Formula, Symmetry, Functional, CIELAB lightness, CIELAB a*, b* coordinate in CIELAB colour space, Chroma C*
tetragonal Hf5SnGe2, "I4/mcm, no. 140", DFT (r2SCAN), 73, 0.00, 2, 2
Sc4RuIn3, P4/mmm, DFT (r2SCAN), 78, -2, 2, 3
orthorhombic Au2PdAl, "Fmmm, no. 69", DFT (r2SCAN), 80, 4, 4, 5
orthorhombic Pt2P, "Cmc21, no. 36", DFT (r2SCAN), 78, 0.00, 5, 5
rhombohedral V8W3Al, "R3m, no. 160", DFT (r2SCAN), 82, -2, 3, 3
orthorhombic Ca2ZnSb2, "Ibam, no. 72", r²SCAN+rVV10, 71, 0.00, -2, 2
orthorhombic RhCuGa2, "Cmme, no. 67", DFT (r2SCAN), 78, 1, 0.00, 1
rhombohedral Ni3Co3Se8, "R-3m, no. 166", DFT (r2SCAN), 78, -1, 3, 3